Computed values

DFT-LDA gives Al1 La2 O6 Sc1 [R-3, No. 148] a cell volume per atom of 11.6 Å^3/atom.
DFT (PBE) predicts that Co1 Cu1 [P2/m, No. 10] (remark: doubtful: it includes the strain energy of another functional's geometry) has a ΔH_f of 0.16 eV atom⁻¹.
rev-vdW-DF2 gives iron(II) telluride (FeTe) [Cmme, No. 67] (at a (001) biaxial strain of -2.4%) a density of states N(E) averaged over approximately E_F ± 0.4 eV of 0.839 states/eV per atom and a max. atomic spin moment m_s of 1.728 μ_B. Experiment gives unstrained FeTe (P4/nmm) an ordered moment of 2.3 μB (for Fe, approximate).
WC predicts that a (0001) surface slab of gadolinia (Gd2O3) (thickness ≈ 12 Å, S substituted for the outermost O) has a net magnetization of 2.80 μB/atom.
DFT (PBE) gives the (0 1 0) surface plane of bismuth selenochloride (BiSeCl) [Pnma, No. 62] (8.3-Å-thick slab) an ionization potential (IP) of 5.91 eV.
DFT (PBEsol) predicts that the (001) surface of NiWO4 [P2/c] (7.4 Å film) has an average distance from each atom to its closest neighbor of 1.851 Å, a slab thickness between the outermost nuclei of 6.549 Å and a minimum distance between any two atoms of 1.778 Å.
revTPSS gives the (0 1 0) surface plane of tantala (Ta2O5) [Pmmn, No. 59] (19.7-Å-thick slab) an ionization potential (IP) of 5.62 eV.
PBE+D3(BJ) predicts that inverse perovskite Sr3SnO (remark: doubtful) has a Voigt–Reuss–Hill shear modulus of 39.13 GPa, a Young's modulus E in the Hill approximation of 92.52 GPa, an elastic stiffness constant C11 of 95.13 GPa, an elastic stiffness constant C12 of 25.22 GPa, an elastic stiffness constant C44 of 42.19 GPa and a Poisson's ratio (Voigt–Reuss–Hill average) of 0.182.
DFT (PBE) predicts that a (100) surface slab of Ge1 Ni2 Si1 (approximately 9 Å thick) has a density of states N(E) averaged over approximately E_F ± 0.2 eV of 0.379 states/eV per atom.
hybrid DFT (HSE06) gives a cuprite-type silver(I) oxide(1 1 1) slab (5.6-Å-thick slab) an electron affinity χ of 4.49 eV.
DFT-LDA gives the (010) surface of MgZnO2 [Pmc21] (11.4 Å film) (remark: doubtful: it includes the strain energy of another functional's geometry) a surface energy σ of 1.16 J m⁻².
DFT (PBEsol) predicts that Ge2 Li2 Nb1 O10 Ta1 [P2_1/m, No. 11] (remark: doubtful: it includes the strain energy of another functional's geometry) has a ΔH_mix relative to LiGeNbO5 (Pnma) and LiGeTaO5 (Pnma) of 0.926 meV per atom.